* bixbyite In2O3 (space group Ia-3), H on O's site, charge +1: r2SCAN (remark: rough, as an atom is too loosely held to be harmonic) minimum principal value of the onsite force-constant tensor Φ_ii of the hydrogen atom 1.4 eV/Å², on-site IFC of H (intermediate axis) 2.2 eV/Å², on-site force constant of H along the stiffest direction 4.0 eV/Å²